Task: estimate the DFT (LDA) result for a neutral Se-on-S antisite defect (Se_S) (site 2 of 3) in Sn4S5Se3 (space group R3m) (calculated in a cell of 24 atoms).
Answer: mean outward shift of the defect site's first shell of neighbours 0.008 Å and largest shift of a host atom 0.009 Å

Task: estimate the DFT-r2SCAN result for a neutral N-on-C antisite defect (N_C) in HfZr3CN3 (space group Pmmm) (calculated in a cell of 32 atoms).
Answer: mean outward shift of the defect site's first shell of neighbours 0.017 Å and largest shift of a host atom 0.018 Å

Q: What does DFT-PBE give for a neutral Sb-on-Al antisite defect (Sb_Al) (next to 3 P and 1 Sb) in Al2PSb (space group R3m) (calculated in a cell of 28 atoms)?
A: The mean outward shift of the defect site's first shell of neighbours is 0.253 Å and the largest shift of a host atom is 0.335 Å.

Q: What does DFT-PBEsol give for a neutral vacancy on the Sr sublattice (V_Sr) in cubic strontium titanate (calculated in a cell of 35 atoms)?
A: The mean outward shift of the defect site's first shell of neighbours is 0.077 Å and the largest shift of a host atom is 0.091 Å.

Task: estimate the DFT-PBEsol result for a neutral Zn vacancy in Mg4ZnO5 (space group R-3m) (40-atom cell).
Answer: mean outward shift of the defect site's first shell of neighbours 0.076 Å and largest shift of a host atom 0.097 Å

Q: What does rev-vdW-DF2 give for a neutral vacancy on the Se sublattice (V_Se) (site 1 of 2) in Mo2SSeTe2 (space group P3m1) (calculated in a cell of 36 atoms)?
A: The mean outward shift of the defect site's first shell of neighbours is 0.046 Å and the largest shift of a host atom is 0.107 Å.

Q: What does DFT-PBE give for a neutral vacancy on the Pb sublattice (V_Pb) in Sr2In2GaPb (space group P3m1) (calculated in a cell of 24 atoms)?
A: The mean outward shift of the defect site's first shell of neighbours is -0.655 Å and the largest shift of a host atom is 0.657 Å.

Q: What does DFT-PBE give for a neutral vacancy on the Au sublattice (V_Au) in CoAuSi4 (space group C2/m) (-0.8% biaxial epitaxial strain on (10-10) (ordered-phase indexing), 24-atom simulation cell)?
A: The mean outward shift of the defect site's first shell of neighbours is -0.191 Å and the largest shift of a host atom is 1.344 Å.